{"formula": "Li2CoO2", "sg": "#137", "xc": "r2SCAN+U", "modulus of elasticity in shear [GPa]": 42, "Young modulus [GPa]": 111}
{"formula": "HfV3Al12", "sg": "#136", "xc": "r²SCAN", "modulus of elasticity in shear [GPa]": 104.6, "Young modulus [GPa]": 245}
{"formula": "Hf2O3", "sg": "#137", "xc": "r²SCAN", "modulus of elasticity in shear [GPa]": 136, "Young modulus [GPa]": 348}
{"formula": "BiCuP2Se6", "sg": "#148", "xc": "r2SCAN+rVV10", "modulus of elasticity in shear [GPa]": 15, "Young modulus [GPa]": 37}
{"formula": "ZrTi2Co", "sg": "#63", "xc": "r²SCAN", "modulus of elasticity in shear [GPa]": 40, "Young modulus [GPa]": 107}
{"formula": "BaNi4O8", "sg": "P-3m1", "xc": "r2SCAN+U", "modulus of elasticity in shear [GPa]": 43, "Young modulus [GPa]": 112}
{"formula": "PtSe", "sg": "#131", "xc": "r²SCAN", "modulus of elasticity in shear [GPa]": 25.3, "Young modulus [GPa]": 70.9}
{"formula": "CsZr2F9", "sg": "#121", "xc": "r2SCAN+rVV10", "modulus of elasticity in shear [GPa]": 17.6, "Young modulus [GPa]": 41.1}